Simulation summary

Within DD-r2SCAN, Zr_Hf–La_Hf in monoclinic hafnium oxide (P21/c, #14) (M_tot = 2 μ_B at q = +1, M_tot = 1 μ_B at q = 0) (remark: the host itself traps this carrier about as well) is found to have a (0/+1) donor level above the valence band of 0.72 eV and a (0/+1) donor level below the conduction band of 5.86 eV. Within rev-vdW-DF2, CH3CH2I adsorbed on Ru(0001) with an O precoverage of 9.8 nm⁻² (in-plane cell area 1.02 nm²) (remark: this method missed its lab check on clean surfaces) is found to have an adsorption energy E_ads (negative = bound) of -1.23 eV and an adsorption energy difference from the bare surface (positive if weaker) of 0.20 eV. the association complex formed by Ta(CH3)3Cl2 and Zn(C2H5)2 in the gas phase before they exchange ligands to yield Ta(C2H5)(CH3)2Cl2 and Zn(C2H5)(CH3) (spin singlet) was studied in ωB97X-D3(BJ), where its entropy change from the isolated reactants at 298 K and 1 bar equals -168.1 J/(mol K) and its Hirshfeld partial charge summed over the first reactant's atoms equals 0.03 e. Within LAK on r2SCAN geometries, an O atom (bonded to 3 In; 3.96 Å from the defect) at interstitial H (charge -1; as H on metal; nearest metals Zn at 1.7 Å, In at 2.0 Å, Zn at 2.8 Å, In at 3.3 Å and Zn at 3.4 Å) in amorphous 1:1:4 indium-gallium-zinc oxide (remark: such values missed their lab check; a learned potential made the glass; usually not the lowest form at this charge) is found to have a nuclear quadrupole coupling constant C_Q of ¹⁷O of 3.57 MHz. The etch step (*Si)SiBr3 + HBr(g) → *SiH + SiBr4(g) (HBr breaking the last Si-Si back bond; once the site has reacted with 2 HBr) on Si(111), with one H on each top Si atom (1.15 nm² cell) was studied in r2SCAN+rVV10 (remark: this method missed its lab check on barriers; may include the relief of strain in an etched pit), where its E_a,rev (from adsorbed products) equals 2.80 eV. Within HSE06-D3(BJ) on r2SCAN+rVV10 geometries, a bilayer of GaSe-type Ga2SSe (Se-Ga-Ga-S from the bottom) on SnS2 in AbC CaaC stacking (stacking listed bottom to top, anions in uppercase, layers strained to a common in-plane lattice constant) (remark: not checked against measurements; sensitive to the layer spacing, which this method didn't relax) is found to have an energy relative to AbC AbbA stacking of 106.99 meV per unit cell. Ge on Ga's site next to interstitial N in wurtzite GaN (P63mc) (net spin 2 μB at charge +2 and 1 μB at charge +1) was studied in r2SCAN + one-dimensional multiphonon theory with HSE06 coupling (remark: the pair isn't bound at some charges; the carrier changes its orbital on the way; from an extrapolated curve; other routes probably dominate; such values missed their lab check badly, and real capture can be far faster), where its σ_n (direct multiphonon, 300 K, q = +2) equals 2.1e-17 cm². Within r2SCAN on HSE06 geometries, Y_Zr–Y_Zr in HfZrO4 (HZO) (Pc, #7) (polar orthorhombic phase, Hf and Zr in alternate (001) planes, charge -1, spin 1/2, about C1 symmetry, nucleus: O with 2 Hf at 2.09 to 2.12 Å and 1 Zr at 2.22 Å, 2.71 Å from the atom with the most spin) (remark: this charge is never the stable one) is found to have a quadrupolar coupling constant χ of oxygen-17 of 0.81 MHz and a N↑ − N↓ in the atom's Voronoi cell of 0.072 electrons. Within RPBE, a Si dangling bond (backed by two Si and one O) near the interface of SiO2 on Si(001) (1.2 Å into the Si from interface 1, total charge 0, reaction: Si-H → bare Si + H on a nearby anion) (remark: one path at one site in one model; the same calculation in HSE06 missed its lab check) is found to have a forward energy barrier of 2.61 eV. A C atom (bonded to 3 H and C) of intact adsorbed HexSH on hydroxylated anatase TiO2(001), with 4.7 terminal OH per nm² (coverage 0.78 per nm²) was studied in r2SCAN+rVV10 (remark: the real surface's full reconstruction is left out), where its length of the C–H bond equals 1.09 Å, its bond distance R(C–C) equals 1.52 Å and its height z (z = 0 at the top heavy atom of the adsorbate-free surface) equals 2.2 Å. AlH(N(CH3)2) adsorbed on Al-terminated Ni2Al3(10-11) was studied in rev-vdW-DF2, where its q_Bader(ads) equals -0.49 e, its ΔΦ_ads at an area of 1.21 nm² per adsorbate equals -0.04 eV and its largest harmonic frequency of the adsorbed species equals 2989 1/cm. An unsupported 1.08-nm-thick nanosheet with (100) faces, made of cubic PtAl2 (platinum dialuminide) (Fm-3m, #225) (7 atomic layers, Al-terminated on both sides, T = 300 K, transport along [011]) was studied in DFT-r2SCAN (remark: not checked against measurements), where its G_ball/W equals 9.90 G₀/nm, its specific ballistic conductance G_b/A equals 0.709 ×10¹⁵ S/m², its area-normalized ballistic conductance relative to bulk equals 0.796 and its electrical conductivity normalized to the bulk value for the same constant relaxation time equals 0.647. A surface Al atom (bonded to 3 O, and to Cl of the adsorbate; 0.7 Å above the adsorbate-free surface's top heavy atom) beside intact adsorbed WOCl4 on clean α-Al2O3(0001) (coverage 0.73 × 10¹⁴ cm⁻²) was studied in PBEsol ΔSCF on r2SCAN+rVV10 geometries (remark: its lab check passed, but had no case like this; partly dissociated, with a bond stretched by over 18%; its calibration, in a metal, may not carry over; at best metastable, as a reacted form is lower; a bond of the surface opens), where its Al 2p3/2 binding energy (referenced to the vacuum level of the adsorbate-free surface, calibrated to one measured line) equals 79.14 eV. A Hf atom (bonded to 4 Cl, and to 2 O of the surface) of intact adsorbed HfCl4 on amorphous SiO2 with surface densities of 2.1 OSi(CH3)3 and 2.1 OH per nm² (coverage 0.69 × 10¹⁴ cm⁻²) was studied in PBEsol ΔSCF on r2SCAN+rVV10 geometries (remark: its lab check passed, but had no case like this; one small patch, and a learned potential made the glass; the surface is metastable, as it has a lower form; its calibration, in a metal, may not carry over; less sure for a transition metal in a compound), where its Hf 4f7/2 binding energy (referenced to the vacuum level of the adsorbate-free surface, calibrated to one measured line) equals 21.70 eV. Within r2SCAN on HSE06 geometries, S_O in wurtzite zinc oxide (charge +1, spin 1/2, about C1 symmetry, nucleus: Zn with 3 O at 1.93 to 1.94 Å and 1 S at 2.28 Å, 2.28 Å from the atom with the most spin, the higher in isotropic coupling's size of 2 such) (remark: this charge is never the stable one; not fully relaxed; probably depends on the cell's size; sensitive to the k-mesh; the isotropic part lacks core polarization) is found to have an a_iso(⁶⁷Zn) of -9.42 MHz and a ⁶⁷Zn anisotropic hyperfine constant b (A∥ = a + 2b) of 1.78 MHz. Within a mean-field microkinetic model on optB88-vdW//rev-vdW-DF2 (worse than guessing on published processes), thermal ALD of CuAl2 on Al-terminated θ-CuAl2(001) from Cu(hfac)(vtms), then Al(CH3)3, then H2 (doses: 10 Pa for 2 s then 100 Pa for 10 s then 100 Pa for 10 s, with 5 s purges, hfac: hexafluoroacetylacetonate, vtms: vinyltrimethylsilane, SiC5H12) (remark: this model missed its lab check; the model has no sink for the precursor's carbon, so any that stays limits growth; saturation is unsure, as dense layers rebuild the surface; the cycles deposit an excess of the co-reactant's metal, with solid C favoured; the co-reactant alone keeps depositing its own metal) is found to have a net Cu deposition per ALD cycle at 400 °C of 0.0061 atoms/nm².